First-principles data

Within BEEF-vdW, the H$_\text{i}^{0}$ defect in NiCu$_{6}$Zn (P4/mmm, tetragonal) (32-atom host supercell) is found to have a density of states within about 0.4 eV of the Fermi level of 0.333 states/eV per atom.

Within DFT-r2SCAN, MoRu$_{6}$Co$_{3}$ (P3m1, trigonal) is found to have a density of states within about 0.4 eV of the Fermi level of 0.899 states/eV per atom, a spin polarisation near the Fermi level of -20.16 % and a largest spin moment on one atom of 1.954 μB.

Within DFT (LDA), Sc$_{3}$ZrO (Pm$\bar{3}$m, cubic) is found to have a density of states within about 0.4 eV of the Fermi level of 1.277 states/eV per atom.

A neutral La-on-Pd antisite (9-fold site) in LaPdTl (P31m) (27-atom cell) was studied in DFT-HSE06, where its density of states within about 0.4 eV of the Fermi level equals 0.545 states/eV per atom.

Within DFT-PBEsol, the Cu$_\text{Pd}^{0}$ defect (site 3 of 5) in TaPd$_{14}$Cu (P4/mmm, tetragonal) (32-atom host supercell) is found to have a density of states within about 0.4 eV of the Fermi level of 1.007 states/eV per atom.

The V$_\text{Nb}^{0}$ defect (next to 3 S and 3 Se) in ordered NbSnS$_{3.5}$Se$_{0.5}$ (P3m1, trigonal) (36-atom host supercell) was studied in r²SCAN+D3(BJ), where its density of states within about 0.4 eV of the Fermi level equals 0.257 states/eV per atom.

The Gd$_\text{Ti}$ defect (3-fold site) in Ti$_{8}$C$_{5}$ (R$\bar{3}$m, rhombohedral) (1-in-16 replacement) was studied in DFT-HSE06, where its density of states within about 0.4 eV of the Fermi level equals 0.366 states/eV per atom, its spin polarisation near the Fermi level equals -0.23 %, its net spin moment of the cell equals 7.796 μB and its largest spin moment on one atom equals 7.069 μB.

Within DFT-r2SCAN, MgHg$_{2}$Hf$_{3}$Ti$_{3}$Ag$_{3}$ (Cmm2, orthorhombic) is found to have a density of states within about 0.4 eV of the Fermi level of 0.566 states/eV per atom, a shear modulus (Hill average) of 46.18 GPa, a Young's modulus (Hill average) of 120.7 GPa, a highest zone-centre vibration of the computed cell of 254.7 cm⁻¹, an energy of mixing from MgHfTiAg and HgHfTiAg in the P4mm structure of -21.54 meV/atom and a Poisson's ratio (Hill average) of 0.306.

Within r²SCAN+SOC, the Cd$_\text{Ca}$ defect (site 2 of 3) in SrCa$_{6}$Mg$_{2}$ (P4/mmm, tetragonal) (1-in-24 replacement) is found to have a density of states within about 0.4 eV of the Fermi level of 0.998 states/eV per atom.

The Eu$_\text{Ba}$ defect in Ba$_{2}$MgAu$_{6}$Al (R$\bar{3}$m, rhombohedral) (1-in-6 replacement) was studied in DFT-r2SCAN, where its density of states within about 0.4 eV of the Fermi level equals 0.550 states/eV per atom, its spin polarisation near the Fermi level equals 30.65 %, its net spin moment of the cell equals 7.092 μB and its largest spin moment on one atom equals 6.571 μB.

A neutral Ge vacancy (next to 3 Hf and 6 Ti) in HfTiGe (P31m) (27-atom cell) was studied in DFT-PBEsol, where its density of states within about 0.4 eV of the Fermi level equals 0.749 states/eV per atom.

Within DFT-HSE06, the V$_\text{Hf}^{0}$ defect in Hf$_{2}$TaPt$_{9}$ (P4/mmm, tetragonal) (24-atom host supercell) is found to have a density of states within about 0.4 eV of the Fermi level of 0.307 states/eV per atom.